Within GGA-PBEsol, a neutral missing Co atom in Co<sub>4</sub>NbTi (F-43m) (24-atom host supercell) is found to have a mean outward NN displacement Δr around the defect of -0.054 Å and a largest displacement magnitude among host-lattice atoms of 0.104 Å.